compound; symmetry; case; functional; remark; work function Φ [eV]
(10-11) rhombohedral Sr-Pt-Au compound Sr4Pt2Au surface; No. 166; 8.8 Å film; DFT-HSE06; -; 2.59
MoWS2Se2; -; As_S (next to 2 Mo and 1 W) in a sheet, 1 in 12; r²SCAN+rVV10; doubtful: the cell isn't fully relaxed; 5.40
(110) tetragonal Ti-Pd compound Ti5Pd surface; No. 123; 4.1 Å film; DFT-HSE06; -; 3.96
(100) tetragonal Ta-Mn-Pt compound TaMnPt2 surface; No. 139; 5.8 Å film; DFT-HSE06; -; 4.55
NbAu2Zn3; P4/mmm; (101) surface, 5.5 Å film; SOGGA; -; 4.46
orthorhombic strontium bismuth arsenide (SrBiAs); No. 63; (001)-oriented surface, 8.7 Å film; DFT-r2SCAN; doubtful: the cells may differ in a second way, such as a distortion that only some of them made, so their differences needn't come from the stated change; 3.54
(101) tetragonal Hf-Ru-In compound Hf5Ru4In surface; No. 123; 9.4 Å film; DFT-HSE06; -; 3.58
orthorhombic tantalum tungsten carbide (Ta3W2C5); No. 71; (010)-oriented surface, 4.4 Å film; DFT-PBEsol; -; 3.78
Hf3Zr2S4Se6; -; Sb substituting for Hf (next to 6 Se) in a sheet, 1 in 6; r²SCAN+rVV10; doubtful; 6.01
Sr-Cu compound SrCu3; -; (11-20) film, about 10 Å thick, with Zn for the outermost Cu; DFT-r2SCAN; -; 3.36
trigonal niobium molybdenum aluminum carbide (Nb3MoAl2C2); No. 156; (11-20)-oriented surface, 6.1 Å film; DFT-PBEsol; -; 3.73
tetragonal iron palladium phosphide (FePdP); No. 129; (100)-oriented surface, 10.8 Å film; rev-vdW-DF2; doubtful; 5.15